Within r2SCAN on PBEsol geometries, randomly placed Zn atoms on Rh sites in Rh (Fm-3m) (5.8 per 100 lattice sites) is found to have a rough share of the projected density of states at the Fermi level (on Rh) of 100 % and a rough share of the projected density of states at the Fermi level (on Zn) of 0.0 %.

Within DFT-PBEsol, anti-site disordering in moly disilicide (MoSi₂) (I4/mmm) (long-range order parameter S = 0.76 (S = 1 fully ordered, S = 0 fully random), ferromagnetic starting moments) (remark: run without spin, though such a defect may be magnetic; relaxed without spin) is found to have a rough share of the projected density of states at the Fermi level (on Mo) of 81 % and a rough share of the projected density of states at the Fermi level (on Si) of 19 %.

Within r2SCAN on PBEsol geometries, chlorine atoms randomly occupying aluminum lattice sites in scandium trialuminide (Al₃Sc) (Pm-3m) (2.9 defects per 100 lattice sites, i.e. 4% of the Al sublattice) is found to have a rough share of the projected density of states at the Fermi level (on Sc) of 67 %, a rough share of the projected density of states at the Fermi level (on Al) of 30 % and a rough share of the projected density of states at the Fermi level (on Cl) of 3 %.

Anti-site disordering in platinum dialuminide (PtAl₂) (Fm-3m) (LRO parameter 0.74, ordered = 1, random = 0) was studied in r2SCAN on PBEsol geometries, where its rough share of the projected density of states at the Fermi level (on Al) equals 28 % and its rough share of the projected density of states at the Fermi level (on Pt) equals 72 %.

Within r2SCAN on PBEsol geometries, platinum atoms randomly occupying copper lattice sites in copper dialuminide (CuAl₂) (I4/mcm) (2.9 defects per 100 lattice sites, i.e. 9% of the Cu sublattice) is found to have a rough share of the projected density of states at the Fermi level (on Cu) of 49 %, a rough share of the projected density of states at the Fermi level (on Al) of 44 % and a rough share of the projected density of states at the Fermi level (on Pt) of 8 %.

Within r2SCAN on PBEsol geometries, rhenium atoms randomly occupying titanium lattice sites in titanium disilicide (TiSi₂) (Fddd) (2.9 defects per 100 lattice sites, i.e. 9% of the Ti sublattice) is found to have a rough share of the projected density of states at the Fermi level (on Ti) of 76 %, a rough share of the projected density of states at the Fermi level (on Si) of 17 % and a rough share of the projected density of states at the Fermi level (on Re) of 6 %.

Within r2SCAN on PBEsol geometries, zirconium atoms randomly occupying aluminum lattice sites in aluminium (Al) (Fm-3m) (12.0 defects per 100 lattice sites) is found to have a rough share of the projected density of states at the Fermi level (on Al) of 49 % and a rough share of the projected density of states at the Fermi level (on Zr) of 51 %.

Randomly placed Cl atoms on Ir sites in Ir (Fm-3m) (2.9 per 100 lattice sites) was studied in r2SCAN on PBEsol geometries, where its rough share of the projected density of states at the Fermi level (on Ir) equals 99 % and its rough share of the projected density of states at the Fermi level (on Cl) equals 1 %.

Co₃₅Mo₆₅ in amorphous form (melt-quench amorphous model, starting magnetic order ferromagnetic) was studied in DFT-PBEsol (remark: a learned potential made the glass), where its rough share of the projected density of states at the Fermi level (on Co) equals 46 % and its rough share of the projected density of states at the Fermi level (on Mo) equals 54 %.

Within r2SCAN on PBEsol geometries, randomly placed F atoms on Ru sites in RuSi (Pm-3m) (6.1 per 100 lattice sites, or 12% of the Ru sites) (remark: many defects may have changed form on relaxing) is found to have a rough share of the projected density of states at the Fermi level (on Si) of 17 %, a rough share of the projected density of states at the Fermi level (on Ru) of 82 % and a rough share of the projected density of states at the Fermi level (on F) of 2 %.

Iridium atoms randomly occupying cobalt lattice sites in cobalt disilicide (CoSi₂) (Fm-3m) (12.1 defects per 100 lattice sites, i.e. 36% of the Co sublattice) was studied in r2SCAN on PBEsol geometries (remark: a cell changed shape, which a film might not allow), where its rough share of the projected density of states at the Fermi level (on Co) equals 52 %, its rough share of the projected density of states at the Fermi level (on Si) equals 24 % and its rough share of the projected density of states at the Fermi level (on Ir) equals 24 %.